Q: What does HSE06 on r2SCAN geometries give for an In atom (bonded to 6 O; to 5 O without the defect; 3.34 Å from the defect) at interstitial H (charge -1; as H on metal; nearest metals Ga at 1.5 Å, In at 2.3 Å, In at 2.5 Å, In at 3.3 Å and Ga at 3.4 Å) in amorphous In-Ga-O with In:Ga = 3:1 (remark: such values missed their lab check, which had only other elements; a learned potential made the glass; usually not the lowest form at this charge; includes a lasting rearrangement of the glass)?
A: The QCC C_Q for In-115 is -241 MHz.

Task: estimate the HSE06 on r2SCAN geometries result for an O atom (bonded to 2 In and 1 Ga; 3.99 Å from the defect) at interstitial H (charge -1; as H on metal; nearest metals In at 1.8 Å, Zn at 2.7 Å, Zn at 2.7 Å, Ga at 2.9 Å and Ga at 3.3 Å) in underdense amorphous InGaZnO$_{4}$ of density 5.24 g/cm³ (remark: such values missed their lab check; a learned potential made the glass; usually not the lowest form at this charge).
Answer: nuclear quadrupole coupling constant C_Q of ¹⁷O 4.31 MHz

Q: What does B2GP-PLYP-D3(BJ)//ωB97X-D3(BJ) give for the gas-phase dissociative electron attachment e⁻ + Ru(C2H4)(CO)3 → Ru(CO)3⁻ + C2H4 (remark: not checked against measurements)?
A: The thermochemical threshold at 0 K is -0.39 eV.

Task: estimate the r2SCAN+rVV10 result for the reaction Si-O + H2 → Si-H + H-O of one molecule with one Si-O bond in SiO$_{2}$ glass with six Si atoms per OH group (represented by Si$_{36}$O$_{75}$H$_{6}$) (at one 1.62 Å bond picked as typical, with the attacked Si bonded to 4 O, and the leaving O to 2 Si at an angle of 131° to the bond, in the product) (remark: the glass is a bond-switching model).
Answer: distance of the departing oxygen atom from the attacked silicon atom 2.39 Å, Si···H separation of the attacked centre and the guest molecule's attacking atom 1.45 Å, H(attacking)–H(transferred) distance 2.87 Å and leaving O–transferred H separation 0.99 Å

Q: What does r2SCAN+rVV10 give for the reaction O-[C3H9Si]* + Hf(NMe2)4 → O-Hf(NMe2)3* + [C3H9Si]NMe2 (Hf(NMe2)4 = tetrakis(dimethylamido)hafnium) at a full inhibitor layer of chlorotrimethylsilane (bound by SiMe3Cl + H* → SiC3H9* + HCl; 2.5 per nm²), less one molecule per cell, on amorphous HfO$_{2}$ surface with an OH density of 6.7 nm⁻² (1.19 nm² cell) (remark: not checked against measurements; one patch of a glass that a learned potential made; other bonds change too)?
A: The reaction energy from the separated reactants to the adsorbed products is -1.41 eV and the reaction energy from the separated reactants to the separated products is -0.62 eV.

Task: estimate the r2SCAN-D4//ωB97X-D3(BJ) result for electron-impact ion-pair formation from gas-phase CF$_{3}$CF$_{2}$CHF$_{2}$ giving CHF$_{2}$CFCF$_{3}$⁺ and F⁻ (parent molecule: 1,1,1,2,2,3,3-heptafluoropropane) (remark: not checked against measurements).
Answer: thermochemical threshold at 0 K 11.31 eV

Q: What does rev-vdW-DF2//r2SCAN+rVV10 give for the etch reaction HfF4(s) + THF(g) → HfF4(THF)(g) of bulk HfF4 (C2/c) (remark: only r2SCAN+rVV10 has a lab check's verdict)?
A: The overall ΔE per removed atom is 1.05 eV.

Task: estimate the ωB97X-D3(BJ) result for gaseous CuCl(NCMe)⁻ (doublet, anion of: (acetonitrile)chlorocopper).
Answer: Cu–Cl separation 2.141 Å, Cu–N separation 1.840 Å and Cl–Cu–N angle 178 degrees

Q: What does r2SCAN+rVV10 give for SiMe3(NHSiMe3) adsorbed on α-cristobalite SiO2(101) with 4.9 Si-CH3 per nm² (coverage 0.61 per nm², intact) (remark: not checked against measurements)?
A: The adsorbate binding energy E$_{b}$ (more negative = stronger binding) is -0.47 eV.

Task: estimate the ωB97M-V//ωB97X-D3(BJ) result for gaseous SnCl2(OH)2 (name: dichlorodihydroxotin).
Answer: O 2p character of the vertically ionized orbital 79 %, Cl 3p character of the vertically ionized orbital 19 % and root-mean-square orbital radius r$_{rms}$ of the electron removed by vertical ionization 2.1 Å

Q: What does scalar-relativistic r2SCAN give for the manganese–technetium neutral-atom pair in isolation (lowest electronic state found, the interaction energy over the bare nuclei's repulsion) (remark: not checked against measurements; r2SCAN's free Tc atom has a configuration that isn't the lowest in CCSD(T))?
A: The screening function χ at an internuclear separation of 0.9 Å is 0.00969, the screening function χ at an internuclear separation of 1 Å is 0.00627, the screening function χ at an internuclear separation of 1.1 Å is 0.00400, the screening function χ at an internuclear separation of 1.2 Å is 0.00245, the screening function χ at an internuclear separation of 1.3 Å is 0.00141 and the screening function χ at an internuclear separation of 1.4 Å is 0.000742.

Q: What does ωB97M-V//ωB97X-D3(BJ) give for the gas-phase dissociation Ge(OH)(hfac) → Ge(hfac) + OH (hfac: hexafluoroacetylacetonato) (remark: not checked against measurements)?
A: The bond cleavage energy at 0 K is 3.80 eV.

Q: What does r2SCAN-D4//ωB97X-D3(BJ) give for the gas-phase dissociative ionization e⁻ + Si(O)Me2 → Si(O)Me⁺ + CH3 + 2 e⁻ (remark: not checked against measurements)?
A: The thermochemical threshold at 0 K is 11.61 eV.

Q: What does B2GP-PLYP-D3(BJ)//ωB97X-D3(BJ) give for the dissociation of WF$_{5}$(OH) into WF$_{4}$(OH) and F in the gas phase (remark: not checked against measurements)?
A: The bond cleavage energy at 0 K is 4.82 eV.

Q: What does LDA give for gallium-doped tetragonal Hf$_{0.5}$Zr$_{0.5}$O$_{2}$ (space group P42/nmc) with Ga on 12.5% of its cation sites and compensating vacancies on 3.12% of its O sites (clamped to the polar phase's (001) plane at +2% biaxial strain, in its own lowest orientation, one quasi-random Hf14Zr14Ga4O62 cell) (remark: the same calculation in r2SCAN+rVV10 missed its lab check; the tetragonal cell is distorted, and is tetragonal only on average)?
A: The ε$_{r}$^S (static, mean) is 26.6, the ε$_{⊥}$ at constant strain (4-fold axis in-plane) is 28.5, the lowest principal static κ at fixed strain is 20.2, the intermediate principal component of the static permittivity tensor (clamped) is 28.1 and the largest principal static dielectric constant at fixed strain is 31.5.

Task: estimate the rev-vdW-DF2 result for the reaction Ni(Me-amd)2(g) + 2/3 Si3H8(g) → NiSi2(s) + 2 HMe-amd(g) + 5/3 H2(g) (HMe-amd: N,N'-dimethylacetamidine, Me-amd: N,N'-dimethylacetamidinate) (remark: this method missed its lab check, putting depositions too far uphill).
Answer: ΔE$_{el}$ for the reaction -2.89 eV, ΔG$_{rxn}$ (200 °C, each gas at 1 bar) -3.78 eV, ΔG$_{rxn}$ (300 °C, each gas at 1 bar) -3.99 eV and ΔG$_{rxn}$ (400 °C, each gas at 1 bar) -4.19 eV